First-principles data

TaAs (space group I41md), +1% uniaxial strain along [100] by r2SCAN+D3(BJ)-ATM => volume 17.2 Å³ per atom